* orthorhombic Sc₆AsS₄ [Cmcm, No. 63]: r2SCAN reflectivity for light of wavelength 450 nm 32 %, reflectivity for light of wavelength 550 nm 49 %, reflectivity for light of wavelength 633 nm 56 %, reflectivity for light of wavelength 650 nm 57 %
* monoclinic Nb₄Zn [C2/m, No. 12]: r2SCAN reflectivity for light of wavelength 450 nm 56 %, reflectivity for light of wavelength 550 nm 62 %, reflectivity for light of wavelength 633 nm 65 %, reflectivity for light of wavelength 650 nm 65 %
* rhombohedral Sc₂Rh₃Si [R3̄m, No. 166]: r2SCAN reflectivity for light of wavelength 450 nm 57 %, reflectivity for light of wavelength 550 nm 61 %, reflectivity for light of wavelength 633 nm 61 %, reflectivity for light of wavelength 650 nm 61 %
* monoclinic TiVMo₄ [C2/m, No. 12]: r2SCAN reflectivity for light of wavelength 450 nm 59 %, reflectivity for light of wavelength 550 nm 60 %, reflectivity for light of wavelength 633 nm 60 %, reflectivity for light of wavelength 650 nm 61 %
* Ti3CoN [Cmcm]: r2SCAN reflectivity for light of wavelength 450 nm 51 %, reflectivity for light of wavelength 550 nm 50 %, reflectivity for light of wavelength 633 nm 52 %, reflectivity for light of wavelength 650 nm 52 %
* La2Ni4RhSi3 [P-4m2]: r2SCAN reflectivity for light of wavelength 450 nm 45 %, reflectivity for light of wavelength 550 nm 49 %, reflectivity for light of wavelength 633 nm 59 %, reflectivity for light of wavelength 650 nm 60 %
* inverse Heusler Fe₂CoGe: r2SCAN reflectivity for light of wavelength 450 nm 49 %, reflectivity for light of wavelength 550 nm 60 %, reflectivity for light of wavelength 633 nm 61 %, reflectivity for light of wavelength 650 nm 63 %
* BaAg2Cl6 [Immm]: r2SCAN+rVV10 reflectivity for light of wavelength 450 nm 14 %, reflectivity for light of wavelength 550 nm 22 %, reflectivity for light of wavelength 633 nm 19 %, reflectivity for light of wavelength 650 nm 20 %
* tetragonal NiHf₂N₂ [I4/mmm, No. 139]: r2SCAN reflectivity for light of wavelength 450 nm 29 %, reflectivity for light of wavelength 550 nm 32 %, reflectivity for light of wavelength 633 nm 37 %, reflectivity for light of wavelength 650 nm 38 %
* Ta2WCu [P4/mmm]: r2SCAN reflectivity for light of wavelength 450 nm 53 %, reflectivity for light of wavelength 550 nm 52 %, reflectivity for light of wavelength 633 nm 60 %, reflectivity for light of wavelength 650 nm 60 %
* hexagonal La₂Zn₆Ge₃ [P6̄2m, No. 189]: r2SCAN reflectivity for light of wavelength 450 nm 59 %, reflectivity for light of wavelength 550 nm 62 %, reflectivity for light of wavelength 633 nm 58 %, reflectivity for light of wavelength 650 nm 57 %
* tetragonal Ca₂MgPd₅Ga₂ [P4/mbm, No. 127]: r2SCAN reflectivity for light of wavelength 450 nm 54 %, reflectivity for light of wavelength 550 nm 60 %, reflectivity for light of wavelength 633 nm 62 %, reflectivity for light of wavelength 650 nm 64 %
* hexagonal Y₂TaIr₃ [P6₃/mmc, No. 194]: r2SCAN reflectivity for light of wavelength 450 nm 51 %, reflectivity for light of wavelength 550 nm 52 %, reflectivity for light of wavelength 633 nm 54 %, reflectivity for light of wavelength 650 nm 53 %
* cubic Sc₃AlO [Pm3̄m, No. 221]: r2SCAN reflectivity for light of wavelength 450 nm 55 %, reflectivity for light of wavelength 550 nm 60 %, reflectivity for light of wavelength 633 nm 57 %, reflectivity for light of wavelength 650 nm 59 %
* Zr7Bi2 [P-62m]: r2SCAN reflectivity for light of wavelength 450 nm 48 %, reflectivity for light of wavelength 550 nm 53 %, reflectivity for light of wavelength 633 nm 58 %, reflectivity for light of wavelength 650 nm 58 %
* rhombohedral Nb₃V₃Sb₂ [R32, No. 155]: r2SCAN reflectivity for light of wavelength 450 nm 57 %, reflectivity for light of wavelength 550 nm 58 %, reflectivity for light of wavelength 633 nm 60 %, reflectivity for light of wavelength 650 nm 61 %
* NaCl-type LuBi: r2SCAN+rVV10 reflectivity for light of wavelength 450 nm 42 %, reflectivity for light of wavelength 550 nm 43 %, reflectivity for light of wavelength 633 nm 43 %, reflectivity for light of wavelength 650 nm 43 %
* bilayer Ruddlesden–Popper La₃Ni₂O₇ [Cmcm, No. 63]: r2SCAN+U reflectivity for light of wavelength 450 nm 13 %, reflectivity for light of wavelength 550 nm 10 %, reflectivity for light of wavelength 633 nm 11 %, reflectivity for light of wavelength 650 nm 11 %
* Chevrel phase ErMo₆S₈: r2SCAN reflectivity for light of wavelength 450 nm 39 %, reflectivity for light of wavelength 550 nm 46 %, reflectivity for light of wavelength 633 nm 46 %, reflectivity for light of wavelength 650 nm 45 %
* orthorhombic YSc₂Cu₂ [Cmcm, No. 63]: r2SCAN reflectivity for light of wavelength 450 nm 39 %, reflectivity for light of wavelength 550 nm 47 %, reflectivity for light of wavelength 633 nm 49 %, reflectivity for light of wavelength 650 nm 51 %
* hexagonal LuCuSn [P6₃mc, No. 186]: r2SCAN reflectivity for light of wavelength 450 nm 50 %, reflectivity for light of wavelength 550 nm 58 %, reflectivity for light of wavelength 633 nm 58 %, reflectivity for light of wavelength 650 nm 57 %
* YCo3Zn2 [P6/mmm]: r2SCAN reflectivity for light of wavelength 450 nm 52 %, reflectivity for light of wavelength 550 nm 56 %, reflectivity for light of wavelength 633 nm 57 %, reflectivity for light of wavelength 650 nm 57 %
* tetragonal Sr₂Zn₄AlSn₃ [P4̄m2, No. 115]: r2SCAN reflectivity for light of wavelength 450 nm 58 %, reflectivity for light of wavelength 550 nm 57 %, reflectivity for light of wavelength 633 nm 52 %, reflectivity for light of wavelength 650 nm 52 %
* orthorhombic Zr₃Cu₂Zn [Cmmm, No. 65]: r2SCAN reflectivity for light of wavelength 450 nm 45 %, reflectivity for light of wavelength 550 nm 52 %, reflectivity for light of wavelength 633 nm 53 %, reflectivity for light of wavelength 650 nm 53 %